First-principles data

hexagonal La2O3 (P-3m1), vanadium (V, which isn't a vacancy) on La's site, net spin 1 μB at charge +1 and 2 μB at charge 0
functional: DD-r2SCAN + one-dimensional multiphonon theory with HSE06 coupling
remark: the host also self-traps holes; from an extrapolated curve; such values missed their lab check badly, and real capture can be far faster
direct multiphonon hole capture cross-section at 300 K, charge state 0: 1.2e-21 cm²

ferroelectric orthorhombic HfO2, hafnium-site scandium, total spin moment of 2 μB in the +1 charge state and 1 μB in the 0 charge state
functional: DD-r2SCAN + one-dimensional multiphonon theory with HSE06 coupling
remark: the same atoms are lower as another defect; from an extrapolated curve; near or past the s-wave limit, so it only shows fast capture; such values missed their lab check badly, and real capture can be far faster
direct multiphonon hole capture cross-section at 300 K, charge state 0: 2.9e-14 cm²

beta-Si3N4, pair made of nitrogen-site oxygen and a nitrogen vacancy defect, 3-fold Si-coordinated N site (mean distance 1.73 Å) and 3-fold Si-coordinated N site (mean distance 1.74 Å), total magnetic moment 0 μB for q = 0 and 1 μB for q = -1, metastable configuration for q = 0
functional: HSE06 + one-dimensional multiphonon theory
remark: from an extrapolated curve; such values missed their lab check badly, and real capture can be far faster
electron-capture cross section of the 0 charge state at 300 K, direct multiphonon process: 6.4e-19 cm²
electron-capture cross section of the 0 charge state at 150 K, direct multiphonon process: 3.9e-19 cm²
electron-capture cross section of the 0 charge state at 450 K, direct multiphonon process: 1.2e-18 cm²
direct multiphonon rate coefficient for electron capture at T = 300 K into the defect with initial charge q = 0: 8.9e-12 cm³/s
Ea of the electron capture cross section around 300 K, defect initially in charge state 0: 0.03 eV

c-In2O3, oxygen-site nitrogen, total spin moment of 2 μB in the +3 charge state and 1 μB in the +2 charge state
functional: r2SCAN + one-dimensional multiphonon theory with HSE06 coupling
remark: from an extrapolated curve; such values missed their lab check badly, and real capture can be far faster
electron-capture cross section of the +3 charge state at 300 K, direct multiphonon process: 1.5e-14 cm²

InGaZnO4 (P2/m), Sn on Ga's site next to a vacancy of Zn, with its cations ordered, net spin 1 μB at charge +2 and 0 μB at charge +1
functional: HISS + one-dimensional multiphonon theory with HSE06 coupling
remark: one charge is never the lowest (negative U); such values missed their lab check badly, and real capture can be far faster
direct multiphonon hole capture cross-section at 300 K, charge state +1: 1.3e-18 cm²

rutile (TiO2), titanium-site molybdenum, total spin moment of 1 μB in the +1 charge state and 2 μB in the 0 charge state
functional: DD-r2SCAN + one-dimensional multiphonon theory with HSE06 coupling
remark: depends on the cell's size; from an extrapolated curve; other routes probably dominate; such values missed their lab check badly, and real capture can be far faster
electron-capture cross section of the +1 charge state at 300 K, direct multiphonon process: 4.4e-17 cm²

monoclinic ZrO2, zirconium-site iridium, total spin moment of 4 μB in the +3 charge state and 3 μB in the +2 charge state
functional: HISS + one-dimensional multiphonon theory with HSE06 coupling
remark: the spin is unsure; the host also self-traps holes; the repulsion is overstated; such values missed their lab check badly, and real capture can be far faster
direct multiphonon hole capture cross-section at 300 K, charge state +2: 2.6e-21 cm²

Ge, pair made of a substitutional boron impurity and a substitutional nitrogen impurity, total spin moment of 2 μB in the -2 charge state and 1 μB in the -3 charge state
functional: HISS + one-dimensional multiphonon theory with HSE06 coupling
remark: one charge is never the lowest (negative U); the spin is unsure; it has rearranged away from the named sites; the pair isn't bound at some charges; such values missed their lab check badly, and real capture can be far faster
electron-capture cross section of the -2 charge state at 300 K, direct multiphonon process: 3e-16 cm²

corundum (Al2O3), aluminum-site platinum, total spin moment of 1 μB in the +2 charge state and 0 μB in the +1 charge state
functional: HISS + one-dimensional multiphonon theory with HSE06 coupling
remark: such values missed their lab check badly, and real capture can be far faster
direct multiphonon hole capture cross-section at 300 K, charge state +1: 4.4e-19 cm²

β-Ga2O3, pair made of gallium-site iron and hydrogen in an interstitial position, Ga site type: 6 × O at mean 2.00 Å, spin polarization 5 μB at q = +1 and 4 μB at q = 0, metastable minimum used for q = +1
functional: HSE06 + one-dimensional multiphonon theory
remark: other routes probably dominate; such values missed their lab check badly, and real capture can be far faster
electron-capture cross section of the +1 charge state at 300 K, direct multiphonon process: 1.4e-16 cm²
electron-capture cross section of the +1 charge state at 150 K, direct multiphonon process: 2.9e-16 cm²
electron-capture cross section of the +1 charge state at 450 K, direct multiphonon process: 9.1e-17 cm²
direct multiphonon rate coefficient for electron capture at T = 300 K into the defect with initial charge q = +1: 3.2e-09 cm³/s
Ea of the electron capture cross section around 300 K, defect initially in charge state +1: -0.03 eV

AlN, pair made of nitrogen-site oxygen and hydrogen in an interstitial position, total spin moment of 1 μB in the +1 charge state and 0 μB in the 0 charge state
functional: r2SCAN + one-dimensional multiphonon theory with HSE06 coupling
remark: one charge is never the lowest (negative U); such values missed their lab check badly, and real capture can be far faster
direct multiphonon hole capture cross-section at 300 K, charge state 0: 2.6e-15 cm²

HfZrO4 (Pc), Al on Zr's site, net spin 1 μB at charge 0 and 0 μB at charge -1
functional: HISS + one-dimensional multiphonon theory with HSE06 coupling
remark: the same atoms are lower as another defect; the host also self-traps holes; near or past the s-wave limit, so it only shows fast capture; such values missed their lab check badly, and real capture can be far faster
direct multiphonon hole capture cross-section at 300 K, charge state -1: 2.6e-13 cm²

GaAs, pair made of gallium-site zinc and an arsenic vacancy defect, total spin moment of 0 μB in the +2 charge state and 1 μB in the +1 charge state
functional: HISS + one-dimensional multiphonon theory with HSE06 coupling
remark: one charge is never the lowest (negative U); from an extrapolated curve; such values missed their lab check badly, and real capture can be far faster
direct multiphonon hole capture cross-section at 300 K, charge state +1: 6.9e-16 cm²

Si, pair made of a substitutional gold impurity and a substitutional sulfur impurity, total spin moment of 2 μB in the +1 charge state and 1 μB in the 0 charge state
functional: HSE06 + one-dimensional multiphonon theory
remark: the spin is unsure; from an extrapolated curve; other routes probably dominate; depends on where the coupling is taken; such values missed their lab check badly, and real capture can be far faster
electron-capture cross section of the +1 charge state at 300 K, direct multiphonon process: 3.7e-21 cm²
electron-capture cross section of the +1 charge state at 150 K, direct multiphonon process: 5.5e-24 cm²
electron-capture cross section of the +1 charge state at 450 K, direct multiphonon process: 1e-19 cm²
direct multiphonon rate coefficient for electron capture at T = 300 K into the defect with initial charge q = +1: 7.7e-14 cm³/s
Ea of the electron capture cross section around 300 K, defect initially in charge state +1: 0.23 eV

3C-SiC, nitrogen in an interstitial position, total spin moment of 0 μB in the +1 charge state and 1 μB in the 0 charge state
functional: HISS + one-dimensional multiphonon theory with HSE06 coupling
remark: the spin is unsure; other routes probably dominate; such values missed their lab check badly, and real capture can be far faster
electron-capture cross section of the +1 charge state at 300 K, direct multiphonon process: 1.2e-22 cm²

cubic Y2O3, yttrium-site cobalt, Y site type: 6 × O at mean 2.28 Å, spin polarization 3 μB at q = -1 and 2 μB at q = -2, metastable minimum used for q = -1
functional: HSE06 + one-dimensional multiphonon theory
remark: a real capture probably passes through an excited state; one vibration describes it poorly; such values missed their lab check badly, and real capture can be far faster
electron-capture cross section of the -1 charge state at 300 K, direct multiphonon process: 3.1e-19 cm²
electron-capture cross section of the -1 charge state at 150 K, direct multiphonon process: 7e-22 cm²
electron-capture cross section of the -1 charge state at 450 K, direct multiphonon process: 3.4e-18 cm²
direct multiphonon rate coefficient for electron capture at T = 300 K into the defect with initial charge q = -1: 5e-12 cm³/s
Ea of the electron capture cross section around 300 K, defect initially in charge state -1: 0.18 eV

GaN, pair made of a gallium vacancy defect and fluorine in an interstitial position, total spin moment of 1 μB in the -1 charge state and 0 μB in the -2 charge state
functional: HISS + one-dimensional multiphonon theory with HSE06 coupling
remark: from an extrapolated curve; other routes probably dominate; such values missed their lab check badly, and real capture can be far faster
direct multiphonon hole capture cross-section at 300 K, charge state -2: 3.6e-22 cm²

rutile SnO2 (P4_2/mnm), tin-site mercury, total spin moment of 1 μB in the +1 charge state and 2 μB in the 0 charge state
functional: HSE06 + one-dimensional multiphonon theory
remark: other routes probably dominate; such values missed their lab check badly, and real capture can be far faster
electron-capture cross section of the +1 charge state at 300 K, direct multiphonon process: 1.3e-18 cm²
electron-capture cross section of the +1 charge state at 150 K, direct multiphonon process: 6.1e-19 cm²
electron-capture cross section of the +1 charge state at 450 K, direct multiphonon process: 3.8e-18 cm²
direct multiphonon rate coefficient for electron capture at T = 300 K into the defect with initial charge q = +1: 3.1e-11 cm³/s
Ea of the electron capture cross section around 300 K, defect initially in charge state +1: 0.06 eV
direct multiphonon hole capture cross-section at 300 K, charge state 0: 2e-18 cm²

zinc-blende SiGe (F-43m), silicon-site iridium, ordered alloy, total magnetic moment 0 μB for q = +1 and 1 μB for q = 0
functional: HISS + one-dimensional multiphonon theory with HSE06 coupling
remark: from an extrapolated curve; other routes probably dominate; such values missed their lab check badly, and real capture can be far faster
electron-capture cross section of the +1 charge state at 300 K, direct multiphonon process: 3.4e-23 cm²
direct multiphonon hole capture cross-section at 300 K, charge state 0: 1.1e-21 cm²

cubic BN, boron-site copper, net spin moment: 2 μB for charge 0, 1 μB for charge -1, metastable defect configuration for charge 0
functional: r2SCAN + one-dimensional multiphonon theory with HSE06 coupling
remark: the carrier changes its orbital on the way; from an extrapolated curve; other routes probably dominate; such values missed their lab check badly, and real capture can be far faster
direct multiphonon hole capture cross-section at 300 K, charge state -1: 2.1e-18 cm²

α-quartz SiO2 (P3221), Zr on Si's site next to interstitial H, net spin 1 μB at charge 0 and 0 μB at charge -1, in a metastable form at charge 0
functional: HSE06 + one-dimensional multiphonon theory
remark: one charge is never the lowest (negative U); one vibration describes it poorly; depends on where the coupling is taken; such values missed their lab check badly, and real capture can be far faster
electron-capture cross section of the 0 charge state at 300 K, direct multiphonon process: 1.7e-14 cm²
electron-capture cross section of the 0 charge state at 150 K, direct multiphonon process: 1.7e-14 cm²
electron-capture cross section of the 0 charge state at 450 K, direct multiphonon process: 2e-14 cm²
direct multiphonon rate coefficient for electron capture at T = 300 K into the defect with initial charge q = 0: 2.9e-07 cm³/s
Ea of the electron capture cross section around 300 K, defect initially in charge state 0: 0.01 eV